DFT results

HfO2 on Si(001), O atom (bonded to 3 Hf at 2.00 to 2.17 Å; 3.5 Å from the defect's centre; 2.9 Å into the amorphous HfO2 from the interface) at an O vacancy with added H (charge +3; 0.5 Å into the amorphous HfO2 from the interface) in a stack by HSE06 hybrid DFT (remark: one small model of the interface; includes a wider rearrangement of the stack; atoms move off their sites; the passivant doesn't stay bonded at the defect) => ground-state IAO charge of O -0.75 e
diamond (carbon), Mg_C, total spin moment of 3 μB in the +1 charge state and 2 μB in the 0 charge state by r2SCAN meta-GGA (remark: such values missed their lab check) => reorganisation energy λ for q = +1, starting at the q = 0 equilibrium geometry 0.12 eV, dimensionless Huang–Rhys coupling constant S for the defect relaxing in charge state +1 from its charge 0 geometry 1.3, effective phonon energy at charge +1, +1/0 configuration coordinate 93 meV, reorganisation energy λ for q = 0, starting at the q = +1 equilibrium geometry 0.04 eV, dimensionless Huang–Rhys coupling constant S for the defect relaxing in charge state 0 from its charge +1 geometry 0.42, effective phonon energy at charge 0, +1/0 configuration coordinate 89 meV
elementary step *SiClCH3 → *SiCH3 + *Cl on tetragonal-phase MoSi2(110) with mixed Mo/Si termination by optB88-vdW//rev-vdW-DF2 (remark: not checked against measurements) => ΔEr (each adsorbed species calculated separately) -0.32 eV
fluorosilicate glass (SiOF) with 7% F (modelled as Si36F8O68), reaction Si-O + HBr → Si-Br + H-O of one molecule with one Si-O bond, at one 1.62 Å bond picked as typical, with the attacked Si bonded to 4 O, and the leaving O to 2 Si at an angle of 150° to the bond by PBE0-D3(BJ) on r²SCAN+rVV10 geometries (remark: barely checked against measurements; the glass is a bond-switching model; probably about 0.2 eV too low, to judge by coupled cluster on molecules) => energy of the transition state with respect to the separated reactants (free molecule and glass) 1.63 eV, transition-state energy above the molecule's lowest state beside the bond 1.72 eV